Calculated properties

| compound | symmetry | system | theory | remark | formation enthalpy [eV] |
|---|---|---|---|---|---|
| YCoSb2 | P4/nmm | neutral Co vacancy, 32-atom cell, from the pure elements | BEEF-vdW | doubtful: it includes the strain energy of another functional's geometry | -0.15 |
| tetragonal CaYPt2 | P4/mmm | neutral calcium-on-yttrium antisite, 32-atom cell, from the pure elements | DFT-r2SCAN | - | 0.78 |
| tetragonal Hf3Si2 | P4/mbm | neutral hafnium self-interstitial, 30-atom cell, Hf-rich | DFT-HSE06 | doubtful: it includes the strain energy of another functional's geometry | 6.53 |
| monoclinic Ag4CuIn | Cm | neutral hydrogen interstitial, 36-atom cell, from the pure elements | r²SCAN+D3(BJ) | - | 0.39 |
| SnSi7Ge8 | P3m1 | neutral Ge vacancy (site 2 of 4), 32-atom cell, from the pure elements | DFT-r2SCAN | - | 3.61 |
| ScPdNi4 | F-43m | neutral Sc vacancy, 24-atom cell, from the pure elements | r²SCAN+rVV10 | - | 5.38 |
| trigonal In2Ga5AlP8 | P3m1 | neutral vacant indium site (site 1 of 2), 48-atom cell, from the pure elements | DFT-r2SCAN | - | 3.66 |
| HfZrTaSe6 | - | neutral vacant hafnium site in a sheet, 36-atom cell, from the pure elements | PET-OMAD-S (machine-learned potential) | - | 4.44 |
| InSiS3 | - | neutral vacant indium site in a sheet, 30-atom cell, from the pure elements | DFT (LDA) | doubtful: it includes the strain energy of another functional's geometry | 1.68 |
| Ti4Fe5Al | P4/mmm | neutral Fe vacancy (next to 6 Fe and 8 Ti), 40-atom cell, from the pure elements | DFT-HSE06 | doubtful: it includes the strain energy of another functional's geometry | 2.05 |
| trigonal Hf3ZrSb2As2 | P3m1 | neutral hafnium-on-zirconium antisite, 32-atom cell, from the pure elements | r²SCAN+D3(BJ)-ATM+SOC | doubtful: it includes the strain energy of another functional's geometry | 0.48 |
| monoclinic GaAl7Sb8 | Cm | neutral vacant antimony site (site 4 of 8), 32-atom cell, from the pure elements | DFT-HSE06 | doubtful: it includes the strain energy of another functional's geometry | 3.70 |
| tetragonal SnCr2Te4 | I41/amd | neutral vacant tin site, 28-atom cell, from the pure elements | PET-OMat-S (machine-learned potential) | - | 0.16 |
| Sn2GeSi9 | P3m1 | neutral Sn vacancy (next to 3 Ge and 1 Si), 48-atom cell, from the pure elements | DFT-HSE06 | doubtful: it includes the strain energy of another functional's geometry | 2.05 |
| tetragonal In3PAsSb | P-4m2 | neutral indium self-interstitial, 24-atom cell, from the pure elements | PET-OMAD-S (machine-learned potential) | - | 1.46 |
| cubic Nb6RhNi | Pm-3 | neutral niobium-on-nickel antisite, 32-atom cell, from the pure elements | DFT-PBEsol | - | 0.49 |